rVV10 gives Mn₅SbTe₂ (space group I4/mmm) a calculated E_gap of 0.00 eV.

WC gives Hg₂GeO₄ (space group Fddd) a calculated E_gap of 1.11 eV.

Experiment gives ReO3 (Pm-3m) at ambient pressure a band gap of 0 eV (metallic, no gap). HSEsol predicts that cubic ReO₃ (space group Pm-3m) (under 3 GPa pressure) has a calculated E_gap of 0.00 eV.

r²SCAN+D3(BJ)-ATM gives Al4N3P (space group P-43m) (remark: doubtful: the gap is so narrow that the bands may be crossed or inverted) a calculated E_gap of 0.10 eV.

LAK predicts that Ba₃PtN (space group Pm-3m) has a calculated E_gap of 0.00 eV.

DFT (PBEsol) gives MgPtPd₂ (space group P4/mmm) (-1% isotropic strain within the (001) plane) a calculated E_gap of 0.00 eV.

HSE06 hybrid DFT gives InAl2N3 (space group P-3m1) (at 3 GPa) a calculated E_gap of 3.93 eV.

HSE06 hybrid DFT gives Pd5InSb (space group P4/mmm) a calculated E_gap of 0.00 eV.